crystal, symmetry, theory, result
Ge3La4Zn, "Pmm2, No. 25", r2SCAN, formation enthalpy -0.80 eV/atom
B4NiO10Y2, "P21/c, No. 14", r2SCAN+U, bulk elastic modulus 208 GPa
C5H8BrIN2OS, "P-1, No. 2", r2SCAN+rVV10, shortest H–Br bond length 2.59 Å
Li2NpSbTe4, P2/m, r2SCAN+rVV10, electron effective mass 0.31 mₑ